DFT results

[r2SCAN+D3(BJ)] ZrSnPtSe3Te3 [Cm]: volume = 27 Å³/atom